First-principles data

Crystal; Symmetry; System; Method; Remark; Result
Zr2Ti3NbN6; Pm, No. 6; Zr_Ti⁰ defect (site 2 of 3), cell size N_atoms = 24; r2SCAN; -; density of states within about 0.4 eV of the Fermi energy 0.365 states/eV per atom
LuAuIn; P31m; Cd substituting for Au (next to 3 In and 6 Lu), 1 in 9; r²SCAN+SOC; doubtful: it includes the strain energy of another functional's geometry; ΔE_sub 1.4 eV
Sr2Lu2CP2; P-6m2, No. 187; biaxially strained by -0.75% in the ordered crystal's own (0001) plane; r²SCAN+rVV10; -; density of states within about 0.4 eV of the Fermi energy 0.218 states/eV per atom
Sr2FeAlO6; P4/mmm; Zn substituting for Al, 1 in 4; HSE06; doubtful; "density of states within about 0.4 eV of the Fermi energy 0.202 states/eV per atom; degree of spin polarisation around EF -61.13 %; total spin moment ms of the cell 16.82 μ_B"